According to HSE06, S on As's site with added H near the interface of Al2O3 on As-terminated In0.5Ga0.5As(001) (distance from interface 1 4.0 Å, within In0.5Ga0.5As, upper (001) face ending in As and adjoining Al2O3) (remark: one site in one model; its depth differs with its charge; this method missed its lab check) has a transition level above valence band of In0.5Ga0.5As (+2/0) of 0.17 eV.